formula  space group  functional  B$_0$ [GPa]
In$_4$GeS$_3$  I4/mmm  PBEsol  68